Computed values

formula & symmetry & case & functional & remark & result \\
\hline
SrCa5S6 & C2/m & N on S's site, site 8j at 0.24 0.33 0.75 & hybrid DFT (HSE06) & - & (2+/0) defect level above the top of the valence band 0.89 eV; (2+/0) defect level below the bottom of the conduction band 2.53 eV; acceptor ionization energy (0/-) 1.48 eV; (0/-) defect level below the bottom of the conduction band 1.94 eV \\
beta-Ga2O3 & No. 12 & Al_Ga-N_O pair & PBE0 & Al_Ga–N_O(+3) has rearranged away from the named sites & (3+/+) defect level above the top of the valence band 1.44 eV \\
OS2Tm2 & No. 14 & (10-2) facet, S termination above Tm & DFT (r2SCAN) & - & surface relaxation Δz of the outer S atoms (relative to the slab center, outward positive) -0.09 Å \\
Ba3Mo4O16Sr & No. 1 & (011) facet, 2 O termination above 2 O and Ba2Mo2, from the bulk band edges & hybrid DFT (HSE06) & - & ionisation energy 7.92 eV \\
O5SrV2 & No. 59 & (001) facet, 2 O termination above Sr, from the bulk band edges & r2SCAN+U & - & CBM depth below vacuum 2.78 eV \\
Au2BaPt3 & No. 191 & (0001) facet, half a plane of BaAu2 termination above 3 Pt & DFT (r2SCAN) & - & surface relaxation Δz of the outer Ba atoms (relative to the slab center, outward positive) -0.52 Å; surface relaxation Δz of the outer Au atoms (relative to the slab center, outward positive) -0.02 Å \\
Cu2Al2Te3Se & C2 & Er on Cu's site, in the growth that favours it most & r2SCAN+rVV10 with HSE06 band edges & further charges may be stable & formation energy (charge +2, Fermi level at VBM) 1.69 eV; formation energy (charge +1, Fermi level at VBM) 2.71 eV; formation energy (charge 0, Fermi level at VBM) 3.72 eV; formation energy (charge -1, Fermi level at VBM) 5.79 eV; formation energy (charge -2, Fermi level at VBM) 7.69 eV; formation energy (charge -3, Fermi level at VBM) 10.43 eV \\
Ba4B2ON4 & Cmce & (310) surface, ending in N over Ba & DFT (r2SCAN) & - & surface energy 0.71 J m-2 \\
Ba2YGaTe5 & Cmc21 & interstitial H & r2SCAN+rVV10 with HSE06 band edges & further charges may be stable & (+/-) defect level above the top of the valence band 0.99 eV; (+/-) defect level below the bottom of the conduction band 0.09 eV \\
alpha-SV3 & - & (110) facet, V termination above 2 V & DFT (r2SCAN) & - & WF 3.49 eV \\
C9H4CoN2O4 & No. 14 & - & r2SCAN+rVV10 & - & layer height h from lowest to highest nucleus 6.41 Å; bulk interlayer spacing 7.46 Å; closest interlayer contact distance 1.74 Å \\
Cd3ZnSe4 & P-43m & (110) surface, ending in Se over 2 Cd, from the bulk band edges & hybrid DFT (HSE06) & - & CBM depth below vacuum 4.56 eV \\